DFT results

Q: What does r2SCAN give for dissolved K in HfN (space group Fm-3m) (rich limits set by the pure elements or spontaneous vacancies, ignoring other compounds) (remark: this method missed its lab check)?
A: The equilibrium activation energy of diffusion by Hf vacancies, from its most stable site (Hf-rich) is 5.33 eV and the equilibrium activation energy of diffusion by Hf vacancies, from its most stable site (N-rich) is 4.44 eV.